TiAs2S6 in R3 (+0.75% biaxial strain in the (0001) plane) was studied in r²SCAN+D3(BJ), where its softest optical mode frequency at q = 0 (negative if unstable) equals 100.2 cm^-1.
Within rSCAN, orthorhombic HfB in Cmcm is found to have an atomic volume of 12.8 A^3/atom.
rhombohedral RbCd4P2As in R-3m (+1.5% biaxial strain parallel to (0001)) was studied in PBEsol+D3(BJ), where its softest optical mode frequency at q = 0 (negative if unstable) equals 33.47 cm^-1.
SrHfV2O8 in C2/m (-1.5% uniaxial strain along [001]) was studied in vdW-DF2, where its calculated energy gap equals 2.77 eV.
Within HSE, CsCl-type VRu (+2% biaxial strain parallel to (110)) is found to have a DOS within ~0.2 eV of E_F of 1.122 states/eV per atom, an average band velocity magnitude at E_F of 4.136 10⁵ m/s, a strain energy per atom of 6.831 meV/atom and a ⟨σ_∥⟩ (tension positive) of 5.281 GPa.
trigonal Zn3SSe2 in P3m1 was studied in r²SCAN, where its atomic volume equals 21.7 A^3/atom.
Within DD-r²SCANH, InAl5PAs5 in Pmm2 (at 8 GPa) is found to have a calculated energy gap of 1.98 eV.
tetragonal BaY2ZnSe5 in I4/mcm was studied in PET-MAD-S 1.6 (machine-learned potential), where its bulk elastic modulus equals 59 GPa.
Within r²SCAN+D4, triclinic ordered BaGaAlSe2.5S1.5 in P1 is found to have an electron band mass of 0.36 m₀.
Within r²SCAN, rhombohedral Sr2LaTaO6 in R-3 is found to have an atomic volume of 15.2 A^3/atom.
Within rev-vdW-DF2, rhombohedral Pb3ZnSe2Te2 in R-3m is found to have an E_f of -0.43 eV/atom.
orthorhombic BaLu2O4 in Cmcm was studied in r²SCAN, where its atomic volume equals 15.0 A^3/atom.
Within vdW-DF2, trigonal Se (-2.25% biaxial (10-10) strain at constant perpendicular cell length) is found to have a softest optical mode frequency at q = 0 (negative if unstable) of 101.4 cm^-1.
tetragonal Ca2CdZn2Te5 in I-4m2 was studied in HSE, where its softest optical mode frequency at q = 0 (negative if unstable) equals 12.91 cm^-1.
rhombohedral SbP3 in R3 was studied in GW (G₀W₀@PBEsol), where its calculated min. direct gap equals 1.278 eV.
Co2HfSi2 in I4/mmm (-1.5% biaxial strain in the (100) plane) was studied in r²SCAN+SOC, where its calculated energy gap equals 0.00 eV.